DFT results

Bi substituting for S in free-standing monolayer 2H-WS2
functional: HSE06
remark: a charge is only barely stable
q at EF = E_VBM + Eg/2: -1 e
highest thermodynamically stable charge state: 1 e
minimum stable charge state: -1 e

adsorbate-free Co(0001) surface, ordered monolayer of the alcohol C4H10O (R-OH → RO* + ½ H2, R = butyl), molecular coverage 5.44 nm⁻², 2 per periodic cell
functional: BEEF-vdW on rev-vdW-DF2 geometries
remark: this kind of calculation missed its lab check; such changes were mostly too negative
Φ_coated − Φ_uncoated: -1.85 eV

wurtzite-type Al0.67Sc0.33N substituted with zinc on 18.8% of the cation sites and compensating nitrogen vacancies on 6.25% of the nitrogen sites, fully relaxed, single Al23Sc16Zn9N45 SQS
functional: r2SCAN+rVV10
average volume per cation: 23.91 Å³
c/a: 1.488
average internal structural parameter u: 0.4171

diffusion of the Co vacancy along the coincidence interface of Si-terminated CoSi2(111) with Ru(0001), matched at 7:13 surface cells, rotated by 5.2°, Ru strained by 2% and 2%
functional: RPBE
remark: the same calculation in r2SCAN missed its lab check; an idealized interface
ΔEm ([-101]): 1.98 eV
ΔEm ([1-21]): 1.98 eV
excess migration barrier over bulk for the easiest direction: -0.33 eV
migration barrier in the easiest direction minus the bulk's, plus the segregation energy: -0.81 eV

gaseous Cu(acac), name: (acetylacetonato)copper
functional: ωB97X-D3(BJ)
center–ligand internuclear distance R(Cu–O): 1.914 angstrom
bond angle ∠(O–Cu–O): 112 °

amorphous HfO2 with 6.7×10¹⁴ OH/cm², benzotriazole adsorbed, lateral cell area: 1.19 nm²
functional: transition-state theory on ωB97M-V//r2SCAN+rVV10
remark: not checked against measurements; one patch of a glass that a learned potential made
Arrhenius activation energy Ea,des for desorption of the intact molecule, T = 250 °C: 1.51 eV
decadic logarithm of the molecular desorption rate constant in s⁻¹ at 150 °C: 0.5
decadic logarithm of the molecular desorption rate constant in s⁻¹ at 250 °C: 3.9
decadic logarithm of the molecular desorption rate constant in s⁻¹ at 350 °C: 6.2
decadic logarithm of the molecular desorption rate constant in s⁻¹ at 450 °C: 7.9

isolated H⁰–Cl⁰ atom pair, lowest-energy electronic solution found, vs. two non-interacting atoms
functional: scalar-relativistic r2SCAN
remark: not checked against measurements
interatomic potential at 0.6 Å: 31.20 eV
interatomic potential at 0.7 Å: 14.95 eV
interatomic potential at 0.8 Å: 5.665 eV
interatomic potential at 0.9 Å: 0.424 eV
interatomic potential at 1 Å: -2.437 eV
interatomic potential at 1.1 Å: -3.882 eV

alpha-aluminium oxide in R-3c, No. 167, point defect H_O, q = -1, H displaced from the lattice site on relaxation, similar to a vacancy–interstitial complex
functional: HSE06
minimum principal value of the onsite force-constant tensor Φii of the hydrogen atom: 4.4 eV/Å²
middle eigenvalue of the on-site force-constant matrix of H: 6.5 eV/Å²
on-site force constant of H along the stiffest direction: 16.5 eV/Å²

V_O near the a-HfO2/a-Al2O3 interface, site in the amorphous Al2O3 film, 4.2 Å off interface 2, CN = 3 (Al), electron chemical potential at the a-HfO2 VBM, with respect to O2 molecules
functional: HSE06
remark: one site in one model; not checked against measurements
defect formation energy in charge state +1: 3.18 eV
defect formation energy in charge state 0: 6.23 eV

beta-gallia in C2/m, No. 12, Mg_Ga-V_O, -1 charge state, on the oxygen site coordinated by 3 Ga at 1.84 to 1.94 Å and the gallium site coordinated by 6 O at 1.94 to 2.07 Å
functional: r2SCAN
remark: such values missed their lab check, which had only other elements
Ga 2p ΔBE (initial state, defective minus perfect crystal, 2-atom average at 2.4 Å from the defect center): -0.22 eV

trimolybdenum silicide (Mo3Si) in Pm-3n, No. 223, Si_Mo–V_Mo defect complex
functional: r2SCAN
remark: not checked against measurements
pair binding energy (Mo vacancy and Si on Mo's site, > 0 is attractive): 0.17 eV

electron-induced dipolar dissociation of gaseous POF2 into F⁻ and POF⁺
functional: CCSD(T)//ωB97X-D3(BJ)
remark: not checked against measurements
thermochemical onset at 0 K: 11.76 eV

elementary step Si2H6_ad → 2 SiH3_ad on Si-terminated TaSi2(10-12)
functional: optB88-vdW//rev-vdW-DF2
remark: not checked against measurements; an adsorbate has partly split
reaction energy for separately adsorbed reactants and products: -0.61 eV

unsupported 6-cation-layer ZrO2 (101) slab cleaved from the tetragonal P42/nmc phase, indexed on a 3.6 × 3.6 × 5.2 Å cell, bare, doped with 1 Ti for Zr per 45 Å² cell, dopants in the outermost cation layer
functional: one-shot HSE06 on r2SCAN+rVV10 orbitals and geometries
remark: not checked against measurements; the k-mesh can miss a band edge
ionisation energy I for the face near the dopant sites: 7.78 eV
energy from the valence band maximum to the vacuum level at the far face: 7.89 eV
EEA at the dopant-side face: 2.59 eV
electron affinity Eea of the film face away from the dopants: 2.70 eV
calculated band gap (counting any surface states): 5.2 eV

gaseous CBr2, name: dibromomethylene
functional: B2GP-PLYP-D3(BJ)//ωB97X-D3(BJ)
remark: not checked against measurements
VEA: 1.57 eV
EA_adiab: 1.95 eV
vertical detachment energy of the anion: 2.24 eV

clean TiN (100) facet, reaction APTES → C9H22NO3Si* + H* (by C-H scission, with the H going to the surface's N; APTES = (3-aminopropyl)triethoxysilane), lateral cell area: 1.16 nm²
functional: r2SCAN+rVV10
remark: crowded by its periodic images
Bader charge of the reacting Ti atom at the transition state: 1.84 e
Bader charge of the reacting N atom at the transition state: -1.71 e
Bader charge of the reacting C atom at the transition state: -0.31 e
Bader charge of the reacting H atom at the transition state: 0.31 e